Simulation summary

We ran optB86b-vdW on a parallel bilayer of CdI2-type PbCl2 in AbC CaB stacking (stacking written from the bottom layer up, anion sites capitalized) (remark: not checked against measurements) and found that its relative stacking energy (AbC AbC taken as zero) is 90.15 meV per unit cell and its d$_{int}$ (distance between the layers' facing atomic planes) is 3.617 Å. When a bilayer of ZrSSe (Se-Zr-S from the bottom) on ZrSSe (S-Zr-Se from the bottom) in AbC BcA stacking (stacking written from the bottom layer up, anion sites capitalized) is calculated with optB86b-vdW (remark: not checked against measurements; sensitive to the choice of valence shells), the relative stacking energy (AbC AbC taken as zero) is 34.42 meV per unit cell and the d$_{int}$ (distance between the layers' facing atomic planes) is 3.171 Å. When the ZrSSe/ZrS$_{2}$ heterobilayer (ZrSSe on top, Se-Zr-S from the bottom) with the top layer slid 5/6 of the long cell diagonal from AbC CaB stacking (stacking written bottom to top (capitals = anions), both layers on one strained lattice, AbC AbC at 1/3) is calculated with r²SCAN+rVV10 (remark: not checked against measurements), the relative stacking energy (AbC AbC taken as zero) is 53.86 meV per unit cell, the d$_{int}$ (distance between the layers' facing atomic planes) is 3.423 Å and the potential step ΔV (upper minus lower vacuum) is 73.2 mV. When bilayer ZnBr$_{2}$ on SnS$_{2}$ (CdI$_{2}$-type, parallel, AbC BcA) (stacking written from the bottom layer up, anion sites capitalized, lattice mismatch fully accommodated by strain) is calculated with r²SCAN+rVV10 (remark: not checked against measurements), the relative stacking energy (AbC AbC taken as zero) is 2.87 meV per unit cell, the d$_{int}$ (distance between the layers' facing atomic planes) is 3.221 Å, the potential step ΔV (upper minus lower vacuum) is 81.5 mV, the wavenumber of the rigid-layer shear mode is 14.7 1/cm, the rigid-layer compressional mode frequency is 30.2 1/cm and the electron transfer between the layers (positive when the upper layer gains electrons) is -2.47 ×10¹² cm⁻².